## Hf3Te (No. 82)
DFT-HSE06 results
density of states within about 0.4 eV of the Fermi level: 0.482 states/eV per atom

## ordered Sn0.125Si0.875 (No. 11)
rVV10 results
density of states within about 0.4 eV of the Fermi level: 0.141 states/eV per atom

## Pt3Bi4Te2 (No. 157), I-on-Te substitution (I(Te)), 1 out of 6
r2SCAN+SOC results
density of states within about 0.4 eV of the Fermi level: 0.396 states/eV per atom

## Y2Mn3FeSi4 (P-4m2)
N12 results
density of states within about 0.4 eV of the Fermi level: 0.670 states/eV per atom
spin polarisation near the Fermi level: -12.07 %
largest spin moment on one atom: 2.007 μB

## MgSc4RuGa2 (No. 166)
DFT-HSE06 results
density of states within about 0.4 eV of the Fermi level: 0.349 states/eV per atom

## tetragonal SRO (No. 140), Ir-on-Ru substitution (Ir(Ru)), 1 out of 8
DFT-r2SCAN results
density of states within about 0.4 eV of the Fermi level: 0.302 states/eV per atom
spin polarisation near the Fermi level: -72.84 %
net spin moment of the cell: 15.03 μB
largest spin moment on one atom: 1.320 μB

## Y3Zr3TaN8 (No. 166), Hf-on-Zr substitution (Hf(Zr)), 1 out of 12
SG4 results
density of states within about 0.4 eV of the Fermi level: 0.180 states/eV per atom

## Zr3AlS (No. 63), neutral interstitial S (S(i)), 30 atoms per supercell
DFT-HSE06 results
density of states within about 0.4 eV of the Fermi level: 0.408 states/eV per atom

## Ti2SbTe2 (No. 166), neutral vacancy on the Te sublattice (V(Te)), 35 atoms per supercell
HSE06+D3(BJ) results
density of states within about 0.4 eV of the Fermi level: 0.550 states/eV per atom

## Pd3In (No. 221), Mn-on-In substitution (Mn(In)), 1 out of 8
r2SCAN-L results
density of states within about 0.4 eV of the Fermi level: 0.739 states/eV per atom
spin polarisation near the Fermi level: 2.90 %
net spin moment of the cell: 4.023 μB
largest spin moment on one atom: 3.956 μB

## PtTe (No. 166), Sn-on-Pt substitution (Sn(Pt)), doped with 12.5% tin
OFR2 results
density of states within about 0.4 eV of the Fermi level: 0.512 states/eV per atom

## shandite-type Pd3Pb2Se2, neutral interstitial Pb (Pb(i)), 28 atoms per supercell
DFT-r2SCAN results
density of states within about 0.4 eV of the Fermi level: 0.262 states/eV per atom

## HfTaS2Te2 (No. 156), neutral vacancy on the Hf sublattice (V(Hf)), 24 atoms per supercell
rVV10 results
density of states within about 0.4 eV of the Fermi level: 0.518 states/eV per atom

## VCrMnGe (No. 216), neutral vanadium on the Ge site, 32 atoms per supercell
DFT-r2SCAN results
remark: doubtful
density of states within about 0.4 eV of the Fermi level: 0.487 states/eV per atom
spin polarisation near the Fermi level: -77.62 %
net spin moment of the cell: 15 μB
largest spin moment on one atom: 1.962 μB

## Hf5PtZn4 (No. 123)
DFT-HSE06 results
density of states within about 0.4 eV of the Fermi level: 0.412 states/eV per atom

## Ti2Ag (No. 139)
BLYP results
density of states within about 0.4 eV of the Fermi level: 0.888 states/eV per atom